First-principles data

Within ωB97X-D3(BJ), gaseous CoBr3 (name: cobalt tribromide) is found to have a r(Co-Br) (center to ligand) of 2.223 Å and a Br–Co–Br angle of 120 deg.